First-principles data

1. Ga2In2Te5Se in P1: PET-OMat-S (machine-learned potential) heat of formation -0.36 eV atom⁻¹
2. Zr5Al3 in I4/mcm, -1.5% uniaxial strain along [001]: r2SCAN strain averaged over the two transverse directions 0.343 %
3. Ge2SSe in Pmn21, +1.6% biaxial strain in the (010) plane: r²SCAN+rVV10 (remark: doubtful) conduction-band effective mass 0.31 m_0
4. MnS6F2 in C2/m, spins ferromagnetic: DD-r²SCANH total magnetic moment per atom 0.56 μ_B/atom